First-principles data

orthorhombic Sb<sub>2</sub>Se<sub>3</sub> (space group Pnma, #62), point defect P<sub>Sb</sub>, Wyckoff position 4c, coordinated by 6 Se at an average distance of 2.95 Å; HSE06; r<sub>min</sub>(P–Se), charge state q = +2: 2.28 Å; magnitude of the P displacement from its lattice site for defect charge +2: 0.93 Å; r<sub>min</sub>(P–Se), charge state q = 0: 2.29 Å; magnitude of the P displacement from its lattice site for defect charge 0: 0.39 Å; r<sub>min</sub>(P–Se), charge state q = -2: 2.29 Å; magnitude of the P displacement from its lattice site for defect charge -2: 1.34 Å